Simulation summary

[transition-state theory on ωB97M-V//r2SCAN+rVV10] non-crystalline HfO2 with 6.7 surface OH groups per square nanometer, reaction O-H* + HfCp(NMe2)3 → O-Hf(C5H5)(NMe2)2* + HNMe2 (HfCp(NMe2)3 = (cyclopentadienyl)tris(dimethylamido)hafnium) at a full inhibitor layer of 1,2,4-triazole (bound by triazole + OH* → C2H2N3* + H2O; 4.2 per nm²), less one molecule per cell,, 1.19 nm² supercell, gas pressure 10 Pa (remark: not checked against measurements; a surface atom is drawn up, over an unknown barrier; from a constrained structure, not a true saddle; one patch of a glass that a learned potential made; the top may be a constrained point on the way into the layer; with estimated vibrations): log10(net TOF / s⁻¹) at 150 °C, without competing reactions = -9.4, log10(net TOF / s⁻¹) at 250 °C, without competing reactions = -8.7, log10(net TOF / s⁻¹) at 350 °C, without competing reactions = -8.3
[r2SCAN+rVV10] non-crystalline SiO2 with 4.1 surface OH groups per square nanometer, reaction O-H* + Ru(tmm)(CO)3 → O-Ru(CO)3(tmm·H)* (Ru(tmm)(CO)3 = tricarbonyl(trimethylenemethane)ruthenium) at a full inhibitor layer of (dimethylamino)dimethyl(3,3,3-trifluoropropyl)silane (bound by SiMe2(C2H4CF3)(NMe2) + H* → SiC5H10F3* + C2H7N; 2.1 per nm²), less one molecule per cell,, A = 1.45 nm² per cell (remark: one patch of a glass that a learned potential made; the slab has a lower form): interatomic distance between the reacting hydrogen and carbon atoms at the transition state = 1.26 Å, interatomic distance between the reacting ruthenium and oxygen atoms at the transition state = 2.86 Å, interatomic distance between the reacting oxygen and hydrogen atoms at the transition state = 1.46 Å, interatomic distance between the reacting ruthenium and carbon atoms at the transition state = 2.58 Å